Simulation summary

When IrF$_{6}$ adsorbed on the Ir(111) surface precovered with 4.8 × 10^14 C$_{2}$H$_{5}$/cm² (periodic surface cell of 1.03 square nanometres) is calculated with rev-vdW-DF2, the closest F(ads)–Ir(surf) contact is 2.17 angstrom and the longest Ir-F bond length in the adsorbate is 2.03 angstrom.